{"formula": "H2 adsorbed on low-cristobalite SiO2(101) with a surface Si–CH3 density of 4.9 nm⁻²", "case": "coverage 0.61 per nm², intact", "xc": "r2SCAN+rVV10", "shortest non-bonded adsorbate H to surface O distance [angstrom]": 2.66, "largest change in hydrogen-hydrogen bond length on adsorption [angstrom]": 0.003}
{"formula": "H2 adsorption complex on OH-covered amorphous Al2O3, with 7.2 OH groups/nm²", "case": "coverage 0.90 per nm², intact", "xc": "r2SCAN+rVV10", "remark": "one small patch, and a learned potential made the glass; the surface is metastable, as it has a lower form", "shortest non-bonded adsorbate H to surface O distance [angstrom]": 2.39, "largest change in hydrogen-hydrogen bond length on adsorption [angstrom]": 0.008}
{"formula": "trimethyl(pyrrolidino)silane adsorbed on bare α-MoO3(010)", "case": "coverage 0.77 per nm², intact", "xc": "r2SCAN+rVV10", "remark": "the gap nearly closes, so it's sensitive to the cell and method; at best metastable, as a reacted form is lower in r2SCAN+rVV10", "shortest non-bonded adsorbate H to surface O distance [angstrom]": 2.38, "largest Δd(Si-N) on adsorption [angstrom]": 0.054, "largest Δd(C-N) on adsorption [angstrom]": -0.016, "largest Δd(Si-C) on adsorption [angstrom]": -0.013}